formula & symmetry & case & theory & remark & result \\
\hline
hexagonal gallium nitride & - & P-N pair (P$_\text{N}$–N$_\text{i}$), charge -1, atom: Ga with 3 N at 1.93 to 1.96 Å and 1 P at 2.14 Å, 2.1 Å from the defect & DFT (r2SCAN) & - & ground-state Bader charge of Ga 1.39 e; Δq$_{Bader}$(Ga) relative to the pristine bulk -0.22 e \\
amorphous InGaZnO$_4$ with a surface OH density of 6.9 nm⁻² & - & surface Ga atom (bonded to H and 3 O; 1.0 Å below the adsorbate-free surface's top heavy atom) beside reacted B2H6 (split into B2H5 (on O) and H (on Ga)), surface concentration Γ = 0.86 nm⁻² & r²SCAN on r²SCAN+rVV10 geometries & one small patch, and a learned potential made the glass; the surface is metastable, as it has a lower form; other products may be lower & ground-state Bader charge of Ga 1.65 e; Bader atomic charge q(Ga) in the core-hole final state, hole charge counted 2.03 e \\
beta-Ga2O3 & C2/m & Nb on Ga's site, charge +2, on the Ga site with 6 O at 1.94 to 2.07 Å & DFT (r2SCAN) & - & average Bader charge of 4 Ga atoms 3.4 Å from the defect center 1.92 e \\
zinc-blende GaAs & F-43m & O on As's site next to a vacancy of Ga, charge -2, atom: Ga with 1 O at 2.00 Å and 3 As at 2.47 to 2.51 Å, 2.0 Å from the defect & DFT (r2SCAN) & - & ground-state Bader charge of Ga 0.92 e; Δq$_{Bader}$(Ga) relative to the pristine bulk 0.25 e \\